Crystal; Symmetry; Theory; Result
Pd6AgAu; P4/mmm; r²SCAN; bulk modulus B_0 166 GPa
La3O2N; Fddd; r²SCAN; "real part ε_1 of the complex permittivity for 633 nm light -3.1; ε_2 at 633 nm 0.79"
C10H26Cu3N4O20; P-1; r2SCAN+U+rVV10; formation energy -0.8 eV atom⁻¹
Ba3IrPt; R-3m; r2SCAN+rVV10; "mean atoms-in-molecules (AIM) charge on Ba 0.88 e; mean atoms-in-molecules (AIM) charge on Ir -0.93 e; mean atoms-in-molecules (AIM) charge on Pt -1.70 e"
Ba2Pt3ZnSi4; P-4m2; r²SCAN; ρλ figure of merit along the worst transport axis 27.7 ×10⁻¹⁶ Ω m²
Y3GeO7; C2221; r²SCAN; "Pugh's ratio B/G 1.88; compressional wave velocity 7.12 km s⁻¹; transverse speed of sound 3.97 km s⁻¹; average elastic wave velocity v_m 4.42 km s⁻¹; θ_Debye 566 K; lower limit of lattice thermal conductivity 1.5 W/(m K)"
NbFeNiRh; Pmmm; r²SCAN; formation energy -0.3 eV atom⁻¹
LaIrGe; Pnma; r²SCAN; "σ_abs/V for a small spherical nanoparticle in water at λ = 400–700 nm 16 μm²/μm³; σ_abs/V for a small spherical nanoparticle in water at λ = 700–1350 nm 6.4 μm²/μm³"